Simulation summary

Cd2 Mg1 Se4 Zn1 (P2221, no. 17) was studied in PBE+D3(BJ), where its calculated minimum direct band gap equals 1.213 eV.